- amorphous form of InGaZnO₄, O atom (neighbours Ga at 1.85 Å (which has 4 O), Zn at 2.07 Å (5 O), Zn at 2.12 Å (5 O), In at 2.18 Å (6 O)), defect-free quenched configuration #6, spectral broadening 1 eV, measured ZnO peak used as the energy calibration standard: LAK with a full core hole on r2SCAN geometries (remark: not checked against measurements; a learned potential made the glass) cross section at the 1st of 2 maxima in the O K-edge NEXAFS spectrum 1.26 Mb, O K-edge XAS peak cross-section (peak 2 of 2) 0.76 Mb